Q: What does rev-vdW-DF2 give for a neutral vacant Hf site (3-fold site) in Hf4C3S [R-3m] (32-atom cell)?
A: The DOS near EF (about ±0.4 eV) is 0.146 states/eV per atom.

Q: What does hybrid DFT (HSE06) give for Ru5Co [P-3m1]?
A: The DOS near EF (about ±0.4 eV) is 0.645 states/eV per atom, the spin polarisation in the vicinity of the Fermi level is 0.31 % and the largest single-site spin moment (m_max) is 2.296 Bohr magnetons.

Q: What does r2SCAN+D3(BJ)-ATM give for a neutral C interstitial in Ti6PtIn [Pm-3] (32-atom cell)?
A: The DOS near EF (about ±0.4 eV) is 1.022 states/eV per atom.

Q: What does MGGAC give for Au [Fm-3m]?
A: The DOS near EF (about ±0.4 eV) is 0.272 states/eV per atom.

Task: estimate the MS-PBEl result for Sc9ZrIn2 [P4/mmm].
Answer: DOS near EF (about ±0.4 eV) 1.282 states/eV per atom

Task: estimate the DFT (PBEsol) result for a neutral vacant Sc site in ScGe2 [C2/c] (48-atom cell).
Answer: DOS near EF (about ±0.4 eV) 0.441 states/eV per atom

Q: What does DFT (r2SCAN) give for AgAuCuGa2 [Fmm2]?
A: The DOS near EF (about ±0.4 eV) is 0.285 states/eV per atom and the formation energy referenced to the I4mm phases of Ag2CuGa2 and Au2CuGa2 is -14.04 meV atom⁻¹.

Task: estimate the SCAN+rVV10 result for Nb3Ru4In [R-3m].
Answer: DOS near EF (about ±0.4 eV) 0.993 states/eV per atom